Simulation summary

orthorhombic Co5CuMo2 in Amm2, orthorhombic; DFT-LDA (remark: doubtful: it includes the strain energy of another functional's geometry); energy of formation: -0.06 eV/atom
tetragonal Zn4Pt5Mn in P4/mmm, tetragonal; r2SCAN+rVV10; energy of formation: -0.64 eV/atom
Cu2Sn3GeTe6 in C2/m; SOGGA (remark: doubtful: it includes the strain energy of another functional's geometry); energy of formation: -0.12 eV/atom
cubic Ag3PSe4 in P-43m, cubic; r2SCAN meta-GGA; energy of formation: -0.10 eV/atom
trigonal Mo2WSi2C5 in P3m1, trigonal; r2SCAN meta-GGA; energy of formation: 0.26 eV/atom
SrRu2Ga2 in I4/mmm; MS2; energy of formation: -0.15 eV/atom
triclinic Li2MgSiS4 in P1, triclinic; r2SCAN meta-GGA; energy of formation: -1.25 eV/atom
Cd7Cu in Cmmm; HSE06 hybrid DFT; energy of formation: 0.01 eV/atom